GGA-PBE predicts that phenacite-type germanium nitride (-1.5% (0001) biaxial strain, out-of-plane dimension fixed) has a mean distance to the nearest neighbour of 1.842 Å, a shortest distance from N to its first shell of neighbours of 1.837 Å and a longest distance from N to its first shell of neighbours of 1.852 Å.
rVV10 gives PbCdS2 (space group P-6m2) (on the lattice of PbZnS2) a mean distance to the nearest neighbour of 2.579 Å and a mean distance from the Cd site to its 3 nearest neighbours of 2.448 Å.
r²SCAN gives MgCd3Cu2O6 (space group P3m1) (+1.6% (0001) biaxial strain, out-of-plane dimension fixed) a mean distance to the nearest neighbour of 2.066 Å, a shortest distance from Cu to its first shell of neighbours of 1.872 Å and a longest distance from Cu to its first shell of neighbours of 2.144 Å.
GGA-PBEsol gives a 2D sheet of PtSSe (biaxial in-plane strain ε = -1%) a mean distance to the nearest neighbour of 2.421 Å, a height between the outermost atoms of 2.568 Å, a shortest distance from Pt to its first shell of neighbours of 2.396 Å and a longest distance from Pt to its first shell of neighbours of 2.470 Å.
GGA-PBE gives Cs3RbPt2Cl12 (space group P-4m2) (sheared by +2.25% between the [001] and [100] axes) a mean distance to the nearest neighbour of 2.648 Å, a shortest distance from Pt to its first shell of neighbours of 2.350 Å and a longest distance from Pt to its first shell of neighbours of 2.355 Å.
GGA-PBE predicts that a 2D sheet of HfSnSe4 (in the HfSnS4 lattice) has a mean distance to the nearest neighbour of 2.677 Å, a height between the outermost atoms of 3.299 Å and a mean distance from the Se site to its 3 nearest neighbours of 2.695 Å.
LDA gives GaAlN2 (space group P3m1) (sheared by +4.5% between the [11-20] and [1-100] axes) a mean distance to the nearest neighbour of 1.893 Å, a shortest distance from Al to its first shell of neighbours of 1.885 Å and a longest distance from Al to its first shell of neighbours of 1.903 Å.
GGA-PBEsol predicts that STO (space group R3m) (in the BaTiO3 lattice) has a mean distance to the nearest neighbour of 2.034 Å and a mean distance from the Sr site to its 12 nearest neighbours of 2.838 Å.
GGA-PBEsol gives AgAuPdSn (space group Pm) (in the AgCuPdSn lattice) a mean distance to the nearest neighbour of 2.754 Å and a mean distance from the Au site to its 12 nearest neighbours of 2.830 Å.
r²SCAN predicts that Cd3SeTe2 (space group Imm2) (+1.5% (010) biaxial strain, out-of-plane dimension fixed) has a mean distance to the nearest neighbour of 2.749 Å, a shortest distance from Se to its first shell of neighbours of 2.685 Å and a longest distance from Se to its first shell of neighbours of 2.730 Å.
r²SCAN gives Zr2Ti2NbN5 (space group Immm) (+3% biaxial strain in the (100) plane, other dimensions held) a mean distance to the nearest neighbour of 2.218 Å, a shortest distance from Zr to its first shell of neighbours of 2.243 Å and a longest distance from Zr to its first shell of neighbours of 2.332 Å.
GGA-PBE gives Cd2Bi (space group P6/mmm) (in the In2Bi lattice) a mean distance to the nearest neighbour of 3.255 Å and a mean distance from the Cd site to its 11 nearest neighbours of 3.463 Å.
GGA-PBE gives SnGe7 (space group R3) (+3.6% biaxial strain in the (0001) plane, other dimensions held) a mean distance to the nearest neighbour of 2.566 Å, a shortest distance from Ge to its first shell of neighbours of 2.512 Å and a longest distance from Ge to its first shell of neighbours of 2.790 Å.
GGA-PBEsol gives Rb3CuO2 (space group P2_1/c) (sheared by +6.75% between the [100] and [010] axes) a mean distance to the nearest neighbour of 2.286 Å, a shortest distance from Cu to its first shell of neighbours of 1.791 Å and a longest distance from Cu to its first shell of neighbours of 1.801 Å.
GGA-PBE predicts that Hg6TeS2Se3 (space group Cm) (in the Pb6TeS2Se3 lattice) has a mean distance to the nearest neighbour of 2.586 Å and a mean distance from the Hg site to its first shell of neighbours of 2.946 Å.
rev-vdW-DF2 predicts that AuInClBr (space group Amm2) (in the AgInClBr lattice) has a mean distance to the nearest neighbour of 2.901 Å and a mean distance from the Au site to its 5 nearest neighbours of 2.838 Å.